DFT results

Pb$_4$Se$_5$Sn$_2$Te (space group P3m1, trigonal), shear strain of +3.6% between the [1$\bar{1}$00] and [11$\bar{2}$0] directions by DFT (LDA) -> energy relative to the unstrained cell 4.021 meV/atom, shear stress 1.249 GPa
Ta2W7 (space group P-3m1) by PET-OMat-S (machine-learned potential) (remark: without LO-TO splitting) -> top optical phonon 194 cm-1
OSc$_6$ (space group P$\bar{3}$1m, trigonal), biaxial ε$_∥$ = -3.6%, (0001) plane by DFT-r2SCAN -> strain normal to the (0001) plane 1.931 %
VRu (space group Imma) by DFT-r2SCAN -> density 9.450 g/cm³, mean distance to the nearest neighbour 2.541 Å, lattice constant a 2.961 Å, lattice constant b 4.204 Å, lattice constant c 8.583 Å, shortest distance from Ru to another atom 2.571 Å
β-InSe (space group P6$_3$/mmc, hexagonal), starting from the P63/mmc structure by PBEsol+D3(BJ) -> shear modulus (Hill average) 17.40 GPa, Young's modulus (Hill average) 44.66 GPa, elastic constant C11 67.28 GPa, elastic constant C12 24.43 GPa, elastic constant C13 18.18 GPa
Ga$_2$PbSe$_2$Te$_2$ (space group Cccm, orthorhombic) by SCAN+rVV10 -> energy of formation -0.44 eV/atom
Fe3Al (space group Fm-3m) by PBEsol+SOC -> net moment 1.45 μB/atom; vs measured: saturation moment per atom 1.3 μB
CaMgO$_{10}$Ta$_4$ (space group Amm2, orthorhombic) by MACE-MPA-0 (machine-learned potential) (remark: doubtful: it relaxed to a cell whose proportions differ from the given one's by over 8%) -> volume 15.1 Å³/atom
Ag$_8$Ta (space group I4/mmm, tetragonal), +1.6% biaxial strain in (001), no Poisson relaxation by PET-OMat-S (machine-learned potential) -> energy relative to the unstrained cell 5.342 meV/atom, mean in-plane stress, positive in tension 2.866 GPa
As$_2$In$_4$NSb (space group R3m, rhombohedral) by optB88-vdW -> density of states within about 0.2 eV of the Fermi level 0.112 states/eV per atom
Ag$_2$MnO$_6$Se (space group R3, rhombohedral) by DFT-r2SCAN -> volume 11.9 Å³/atom
Mg$_2$PbTe$_4$Zn (space group Pm, monoclinic), +0.5% uniaxial deformation along [100] by TPSSh -> onset of strong absorption (10 per μm) 2.474 eV, reflectance at 589 nm 28.18 %, refractive index at 589 nm 3.263, extinction coefficient at 589 nm 0.030, refractive index at 193 nm 1.683, extinction coefficient at 193 nm 2.155
Al$_6$Cu$_3$Pt (space group P3m1, trigonal) by BEEF-vdW -> theoretical band gap 0.00 eV
PS2 (space group C2/m) by r2SCAN+D3(BJ) -> mean electron mass 0.48 m_e
F$_3$P (space group P6$_3$mc, hexagonal), at a pressure of 4 GPa by HSE06+D3 -> theoretical band gap 7.50 eV
BaGa2Se4 (space group Cccm), +2.25% biaxial strain in the (010) plane, other dimensions held by vdW-DF2 -> mean electron mass 0.43 m_e
AlNi$_2$Ta (space group P4/mmm, tetragonal) by optB86b-vdW (remark: doubtful: it includes the strain energy of another functional's geometry) -> energy of formation -0.44 eV/atom
C18H12N4 (space group P-1) by HSE06+D3 -> longest distance from H to its first shell of neighbours 1.094 Å
Fe2CoNiB4 (space group Amm2), -1% biaxial strain in the (010) plane by DFT-PBEsol -> lattice constant a 5.953 Å, lattice constant b 2.862 Å, lattice constant c 7.155 Å, density 7.425 g/cm³, mean distance to the nearest neighbour 1.933 Å, shortest distance from B to its first shell of neighbours 1.806 Å
NbWIrCu (space group Pmm2) by MS-B86bl -> density of states within about 0.2 eV of the Fermi level 0.603 states/eV per atom, mean Fermi velocity 4.301 10⁵ m/s
CaCu$_2$O$_3$ (space group Pmmn, orthorhombic), uniaxial ε_[100] = +3%, ε$_⊥$ = 0 by optB88-vdW -> density of states within about 0.4 eV of the Fermi level 0.316 states/eV per atom, energy relative to the unstrained cell 6.588 meV/atom, uniaxial stress, positive in tension 5.361 GPa
NaZr2Cl6 (space group P-31m) by DFT-HSE06 -> theoretical band gap 0.00 eV
SrMnPb (space group P4/nmm) by SevenNet-0 (machine-learned potential) (remark: not the ground state) -> energy of formation -0.11 eV/atom
Sc3ZrNi2 (space group P4/mmm), on the lattice of Sc3ZrPd2 by AM05 -> theoretical band gap 0.00 eV
Ca$_2$InO$_6$Sb (space group R3, rhombohedral) by DFT-r2SCAN -> energy of formation -2.46 eV/atom
Ag$_2$AlCuSc$_4$ (space group R$\bar{3}$m, rhombohedral) by DFT-PBEsol -> density of states within about 0.2 eV of the Fermi level 0.850 states/eV per atom, shear modulus (Hill average) 35.48 GPa, Young's modulus (Hill average) 94.18 GPa, elastic constant C11 148.7 GPa, elastic constant C12 73.40 GPa, elastic constant C13 51.35 GPa
Ni$_2$Ru$_3$Y (space group P6/mmm, hexagonal) by RPA@PBEsol (remark: doubtful: it includes the strain energy of another functional's geometry) -> energy of formation -0.06 eV/atom
AlTa$_4$W$_5$ (space group P4/mmm, tetragonal) by r2SCAN+SOC -> density of states within about 0.2 eV of the Fermi level 0.659 states/eV per atom
Al$_5$Co$_4$Ta (space group P4/mmm, tetragonal), biaxial ε$_∥$ = +0.5%, (001) plane by DFT-r2SCAN -> theoretical band gap 0.00 eV
Ge$_2$Mn$_2$Sm (space group I4/mmm, tetragonal) by PBEsol+SOC -> density of states within about 0.2 eV of the Fermi level 2.188 states/eV per atom, largest spin moment on one atom 5.253 μB, largest orbital moment on one atom, in size 1.883 μB
NbS$_8$Se$_2$Sn$_4$ (space group P3m1, trigonal) by mBEEF (remark: doubtful: it includes the strain energy of another functional's geometry) -> energy of formation -0.48 eV/atom
lapieite (CuNiS$_3$Sb), biaxial ε$_∥$ = +1%, (001) plane by B3PW91 -> theoretical band gap 1.80 eV